With DFT-r2SCAN, we obtain for a dilute solid solution of aluminum in diniobium carbide (Nb₂C) (P3̄m1) a ΔH_sol(Al on C site) of 3.78 eV, a heat of solution of aluminum on the carbon sublattice at the solubility limit of 4.83 eV and a ΔV per Al-for-C substitution of 10.8 Å^3.